Computed values

We ran DFT (LDA) on As replacing Sn in HfPd₉Sn₂ (P4/mmm, no. 123) (sublattice concentration 1/4) and found that its density of states within about 0.4 eV of the Fermi level is 0.336 states/eV per atom. When the (010) face of La₃Mn₂N₅ (Immm, no. 71) (5.6 Å thick layer) is calculated with DFT (PBEsol) (remark: not the ground state), the mean distance to the nearest neighbour is 2.031 Å, the distance between the film's outermost nuclei is 4.004 Å and the shortest distance between two atoms is 1.707 Å.